| Formula | Space group | System | Method | Remark | Mean transverse strain [%] |
|---|---|---|---|---|---|
| β-tin | - | [001] axis strained uniaxially by -1.2% | r2SCAN | - | 0.392 |
| tetragonal intermetallic Al3Cu4 | No. 139 | [001] axis strained uniaxially by +1% | r2SCAN | - | -0.400 |
| hexagonal scandium rhodium germanide (ScRhGe) | No. 189 | [11-20] axis strained uniaxially by +0.8% | r2SCAN | - | -0.242 |
| trigonal cobalt platinum palladium silicide (CoPtPd2Si5) | No. 156 | [0001] axis strained uniaxially by -3% | r2SCAN | - | 1.200 |
| TiSn3S7Te | P3m1 | +1.2% uniaxial strain along [11-20] | r2SCAN+rVV10 | - | -0.345 |
| Ti2PdNi3Al2 | P3m1 | -2% uniaxial strain along [1-100] | r2SCAN | - | 0.632 |
| tetragonal tungsten iron boride (W2FeB2) | No. 127 | [001] axis strained uniaxially by +1.5% | PBEsol | - | -0.529 |
| In4BNP4 | R3m | -1.2% uniaxial strain along [0001] | r2SCAN | - | 0.337 |
| NpGa3 | P4/mmm | +0.75% uniaxial strain along [110] | PBEsol | not the ground state | -0.179 |
| hexagonal intermetallic Ti2Sn | No. 194 | [11-20] axis strained uniaxially by +1.5% | r2SCAN | - | -0.376 |
| rhombohedral ordered Cd0.4Hg0.6S | No. 160 | [1-100] axis strained uniaxially by -1.2% | HSE06 | - | 0.433 |
| Mo6Co7 μ phase | - | [0001] axis strained uniaxially by +1.6% | r2SCAN | - | -0.432 |
| hexagonal silica | No. 180 | [0001] axis strained uniaxially by -0.8% | r2SCAN | - | 0.332 |
| D019 Fe3Ga | No. 194 | [0001] axis strained uniaxially by -2% | PBEsol | - | 0.465 |
| rhombohedral intermetallic IrCu6 | No. 166 | [0001] axis strained uniaxially by +0.5% | r2SCAN | - | -0.120 |
| rhombohedral GeAs2Te4 | No. 166 | [11-20] axis strained uniaxially by -2% | rev-vdW-DF2 | - | 0.680 |